{"compound": "ordered Mg0.5Cd0.5Te", "space_group": "#38", "system": "+2% uniaxial strain along [010]", "method": "r2SCAN meta-GGA", "photon energy at which the absorption coefficient reaches 10 μm⁻¹ [eV]": 2.839, "power reflection coefficient at 589 nm [%]": 22.92, "real refractive index (589 nm)": 2.825, "extinction coefficient at 589 nm": 0.173, "real refractive index (193 nm)": 1.716, "extinction coefficient at 193 nm": 2.488}
{"compound": "C3TiV3", "space_group": "#160", "system": "+3% biaxial strain in the (0001) plane, other dimensions held", "method": "r2SCAN meta-GGA", "average nearest-neighbor distance ⟨dNN⟩ [Å]": 2.063, "shortest V–X distance (X in the first shell) [Å]": 1.990, "longest V–neighbour distance in the first coordination sphere [Å]": 2.199}
{"compound": "AcBiCd2O6", "space_group": "#146", "system": "-2.4% biaxial strain in the (0001) plane", "method": "HSE06 hybrid DFT", "lattice parameter along the a axis [Å]": 5.696, "unit cell dimension c [Å]": 15.95, "ρ [g cm⁻³]": 8.414, "average nearest-neighbor distance ⟨dNN⟩ [Å]": 2.153, "shortest Ac–X distance (X in the first shell) [Å]": 2.394, "longest Ac–neighbour distance in the first coordination sphere [Å]": 2.580}
{"compound": "AlPS2Se2", "space_group": "#1", "method": "GGA-PBEsol", "remark": "without LO-TO splitting", "top zone-centre optical mode [cm⁻¹]": 516}
{"compound": "Ag3IrNiPt2", "space_group": "#8", "system": "on the lattice of IrNiCu2Ag3", "method": "r2SCAN meta-GGA", "computed E_gap [eV]": 0.00}
{"compound": "Ag4Co3Cu5", "space_group": "#156", "method": "HSE12s", "atomic volume [Å³/atom]": 14.7}
{"compound": "LaSc3Co4Ge2Si2", "space_group": "I4mm", "method": "GGA-PBEsol", "density of electronic states g(E) within roughly 0.4 eV on either side of the Fermi level [states/eV per atom]": 0.871}
{"compound": "Zr3GeP", "space_group": "Cmcm", "method": "HSE06 hybrid DFT", "density of electronic states g(E) within roughly 0.4 eV on either side of the Fermi level [states/eV per atom]": 0.471}